According to r2SCAN meta-GGA, IrVO₅ (iridium vanadium oxide) (#15) has a mean Bader basin volume (Ir) of 11.1 Å³, a mean Bader basin volume (V) of 7.7 Å³ and a mean Bader basin volume (O) of 14.6 Å³.